DFT results

We ran PET-OMat-S (machine-learned potential) on the Fe-Ru compound Fe7Ru [P-6m2, No. 187] and found that its atomic volume is 11 Å³/atom.